Computed values

Sn at the coincidence interface of Ru(0001) with Al-terminated α-Al2O3(0001), one solute atom per 0.76 nm², matched at 3:1 surface cells, rotated by 30°, Al2O3 strained by -1.6% and -1.6%
functional: PBEsol
remark: the same calculation in r2SCAN missed its lab check; an idealized interface, with no sites tried inside the Al2O3; the cell's two interfaces act on each other across the thin layer; a lower structure may exist; a lower, rearranged form isn't counted
change in ideal work of separation per segregant atom, Rice-Wang thermodynamic model, segregant on the Ru fracture surface (negative if embrittling): -2.61 eV

GaN, Li–Fe defect pair (Li_Ga–Fe_Ga), charge -1, spin 3, about Cs symmetry, nucleus: Ga with 4 N at 1.90 to 1.98 Å, 3.15 Å from the atom with the most spin, mean of 2 alike
functional: r2SCAN on HSE06 geometries
remark: a state with opposed spins is lower; not HSE06's ground state
⁶⁹Ga quadrupole coupling constant: -14.0 MHz
spin density integrated over the atom's Voronoi cell: 0.019 electrons